Simulation summary

According to EV93, Y2O2Te [I4/mmm] (+2% biaxial strain in the (110) plane, other dimensions held) has a hole effective mass (harmonic mean over directions) of 0.452 m_0.
At the DFT (r2SCAN) level, Ga2ZrO5 [Cmcm, No. 63] shows a hole effective mass (harmonic mean over directions) of 1.516 m_0 and a median of the optical transition energies of 9.425 eV.
According to mTASK, GdScO3 [P63/mmc, No. 194] (remark: doubtful) has a hole effective mass (harmonic mean over directions) of 1.536 m_0.
According to DFT (PBEsol), MgAlNO [Pmc21, No. 26] has a hole effective mass (harmonic mean over directions) of 1.424 m_0.
At the rev-vdW-DF2 level, a sheet of Pb2SeTe shows a hole effective mass (harmonic mean over directions) of 0.138 m_0.
At the DFT-LDA level, Al2GeSe [I-42d, No. 122] (-2.4% (001) biaxial strain) shows a hole effective mass (harmonic mean over directions) of 0.442 m_0.
At the rVV10 level, CH6N4O4 [P21/c, No. 14] (pressure: 8 GPa) shows a hole effective mass (harmonic mean over directions) of 2.269 m_0.
At the OFR2 level, Rb2MoOCl5 [I4mm] (-1% biaxial strain in the (110) plane) (remark: doubtful) shows a hole effective mass (harmonic mean over directions) of 2.406 m_0.